DFT results

- 4H-CSi, C-site S, 4H polytype, charge +1, spin 1/2, on the hexagonal site of C, about Cs symmetry, nucleus: Si with 4 C at 1.88 to 1.89 Å, 2.71 Å from the atom with the most spin, mean of 2 alike: HSE06 hybrid DFT net spin on the atom (in its Voronoi cell) 0.054 electrons, net s spin on the atom (in its PAW sphere) 0.002 electrons, net p spin on the atom (in its PAW sphere) 0.004 electrons, net d spin on the atom (in its PAW sphere) 0.011 electrons
- m-HfO2, complex of Hf-site W and Hf-site Y, charge -1, spin 1, about C1 symmetry, nucleus: Hf with 7 O at 2.04 to 2.23 Å, 3.4 Å from the atom with the most spin: DD-PBE0 on HSE06 geometries net spin on the atom (in its Voronoi cell) 0.004 electrons
- ordered Hf0.5Zr0.5O2 (space group Pc), Hf-site Co, polar orthorhombic phase, Hf and Zr in alternate (001) planes, charge -1, spin 2, about C1 symmetry, nucleus: Co with 6 O at 1.86 to 2.22 Å, part of the defect and with the most spin: DD-PBE0 on HSE06 geometries net spin on the atom (in its Voronoi cell) 3.156 electrons
- hexagonal La2O3 (space group P-3m1), Hf on La's site next to Hf on La's site, charge -1, spin 1/2, about C1 symmetry, nucleus: La with 7 O at 2.31 to 2.79 Å, 3.84 Å from the atom with the most spin: PBEsol on HSE06 geometries (remark: this charge is never the stable one; the cell is far too small for this state) net spin on the atom (in its Voronoi cell) 0.007 electrons
- Si-I, complex of Ga on a lattice site and the Co interstitial, charge 0, spin 1, about C3v symmetry, nucleus: Si with 3 Si at 2.35 to 2.36 Å, 1 Ga at 2.45 Å and 1 Co at 2.72 Å, 2.72 Å from the atom with the most spin, mean of 3 alike: r2SCAN on HSE06 geometries net spin on the atom (in its Voronoi cell) 0.010 electrons